the sublimation Ir4F20(s) → Ir4F20(g), molecular crystal, space group P21/c, 2 formula units per primitive cell, hypothetical packing copied from the Rh analogue by rev-vdW-DF2 (remark: this method missed its lab check on differences between like compounds; this functional's sublimation energies depend on the pseudopotentials) -> static sublimation energy without vibrational contributions 118.9 kJ/mol, molar sublimation enthalpy Δ_subH_m(298 K) 114.0 kJ/mol, E(unrelaxed isolated molecule) − E(crystal per molecule) 120.3 kJ/mol, energy of the gas-phase optimised molecule relative to the isolated molecule in its crystal conformation -1.4 kJ/mol
sublimation 1/2 Cu2(C8H17N2O)2(s) → CuC8H17N2O(g) (C8H17N2O has SMILES COC(=NC(C)C)[N-]C(C)C), molecular crystal, space group P-1, Z = 4 in the primitive cell by r2SCAN+rVV10//rev-vdW-DF2 (remark: the same calculation in rev-vdW-DF2 missed its lab check on differences between like compounds) -> static sublimation energy without vibrational contributions 324.0 kJ/mol, sublimation enthalpy at 298 K from the static energy with a −2RT correction 319.1 kJ/mol
sublimation 1/2 Zn2(C5Me5)2(s) → ZnC10H15(g), molecular crystal, space group P-1, Z = 2 in the primitive cell by r2SCAN+rVV10//rev-vdW-DF2 (remark: the same calculation in rev-vdW-DF2 missed its lab check on differences between like compounds) -> static sublimation energy without vibrational contributions 222.0 kJ/mol, molar sublimation enthalpy Δ_subH_m(298 K) 216.2 kJ/mol
solid Ga2(C4H10N2O2)(Me)4 (C4H10N2O2 has SMILES CN([O-])CCN(C)[O-]), molecular crystal, space group Pbcn, 4 formula units per primitive cell by r2SCAN-D4//rev-vdW-DF2 (remark: the same calculation in rev-vdW-DF2 missed its lab check on differences between like compounds) -> static sublimation energy without vibrational contributions 103.3 kJ/mol, sublimation enthalpy at 298 K from the static energy with a −2RT correction 98.3 kJ/mol, static sublimation energy (D4 dispersion term only) 59.3 kJ/mol
sublimation 1/2 Al2(OtBu)6(s) → AlC12H27O3(g), molecular crystal, space group P-1, 1 formula unit per primitive cell, hypothetical packing copied from the In analogue, an ordered model of a disordered crystal by PBE0-D4//rev-vdW-DF2 (remark: the same calculation in rev-vdW-DF2 missed its lab check on differences between like compounds) -> static sublimation energy without vibrational contributions 198.9 kJ/mol, molar sublimation enthalpy Δ_subH_m(298 K) 194.6 kJ/mol
solid Mo(C9H14Si)2 (C9H14Si has SMILES C[Si](C)(C)c1ccccc1), molecular crystal, space group P212121, 4 formula units per primitive cell, hypothetical packing copied from the Cr analogue by rev-vdW-DF2 (remark: this method missed its lab check on differences between like compounds; this functional's sublimation energies depend on the pseudopotentials) -> static sublimation energy without vibrational contributions 127.5 kJ/mol, sublimation enthalpy at 298 K from the static energy with a −2RT correction 122.5 kJ/mol, E(unrelaxed isolated molecule) − E(crystal per molecule) 132.5 kJ/mol, energy of the gas-phase optimised molecule relative to the isolated molecule in its crystal conformation -5.0 kJ/mol
solid Zr(C4H14NSi2)(OiPr)(C5H5)2 (C4H14NSi2 has SMILES C[SiH](C)[N-][SiH](C)C), ordered representation of a disordered molecular crystal, in space group P21/c, primitive cell containing 4 formula units by r2SCAN-D4//rev-vdW-DF2 (remark: the same calculation in rev-vdW-DF2 missed its lab check on differences between like compounds) -> static sublimation energy without vibrational contributions 105.0 kJ/mol, sublimation enthalpy at 298 K from the static energy with a −2RT correction 100.1 kJ/mol, static sublimation energy (D4 dispersion term only) 74.5 kJ/mol
Mg(C7H17N)(C5H5)2(s) (C7H17N = CC(C)C(N)C(C)C in SMILES notation), molecular crystal, space group C2/c, Z = 4 in the primitive cell by r2SCAN+rVV10//rev-vdW-DF2 (remark: the same calculation in rev-vdW-DF2 missed its lab check on differences between like compounds) -> static sublimation energy without vibrational contributions 134.9 kJ/mol, sublimation enthalpy at 298 K from the static energy with a −2RT correction 129.9 kJ/mol
sublimation Sm(C2H12B2N)3(s) → Sm(C2H12B2N)3(g) (C2H12B2N has SMILES [BH3-][N+]([BH3-])(C)C), chain-like P21/c structure with a 4-formula-unit primitive cell by r2SCAN+rVV10//rev-vdW-DF2 (remark: the same calculation in rev-vdW-DF2 missed its lab check on differences between like compounds) -> static sublimation energy without vibrational contributions 132.9 kJ/mol, sublimation enthalpy at 298 K from the static energy with a −2RT correction 128.0 kJ/mol
phase change Ta2I10 (solid) → Ta2I10 (gas), hypothetical P-1 molecular crystal with the packing of its Nb counterpart, primitive cell with Z = 1 by r2SCAN-D4//rev-vdW-DF2 (remark: the same calculation in rev-vdW-DF2 missed its lab check on differences between like compounds) -> static sublimation energy without vibrational contributions 150.4 kJ/mol, molar sublimation enthalpy Δ_subH_m(298 K) 145.4 kJ/mol, static sublimation energy (D4 dispersion term only) 96.6 kJ/mol
solid Zr(C9H18N2O)2 (C9H18N2O has SMILES CC1(C)C[N-]CCOCC[N-]C1), molecular crystal, space group P21/c, Z = 4 in the primitive cell by rev-vdW-DF2 (remark: this method missed its lab check on differences between like compounds; this functional's sublimation energies depend on the pseudopotentials) -> static sublimation energy without vibrational contributions 143.1 kJ/mol, sublimation enthalpy at 298 K from the static energy with a −2RT correction 138.2 kJ/mol, E(unrelaxed isolated molecule) − E(crystal per molecule) 148.1 kJ/mol, energy of the gas-phase optimised molecule relative to the isolated molecule in its crystal conformation -5.0 kJ/mol
solid Cu(C11H19O2)(C8H18Si2) (C11H19O2 has SMILES CC(C)CC(=O)C=C([O-])C(C)(C)C, C8H18Si2 has SMILES C[Si](C)(C)C#C[Si](C)(C)C), molecular crystal, space group P21/c, Z = 4 in the primitive cell by rev-vdW-DF2 (remark: this method missed its lab check on differences between like compounds; this functional's sublimation energies depend on the pseudopotentials) -> static sublimation energy without vibrational contributions 143.8 kJ/mol, molar sublimation enthalpy Δ_subH_m(298 K) 139.9 kJ/mol, E(unrelaxed isolated molecule) − E(crystal per molecule) 152.0 kJ/mol, energy of the gas-phase optimised molecule relative to the isolated molecule in its crystal conformation -8.2 kJ/mol